Simulation summary

crystal, symmetry, system, method, remark, result
NbZr2HfO8, Pmm2, (001) in-plane biaxial strain of +2%, DFT (PBEsol), -, strain-induced change in total energy 15.07 meV per atom; mean in-plane stress σ∥ (positive = tensile) 11.19 GPa
ReSnS4, P-6m2, -, LAK, doubtful: it includes the strain energy of another functional's geometry, enthalpy of formation -0.2 eV per atom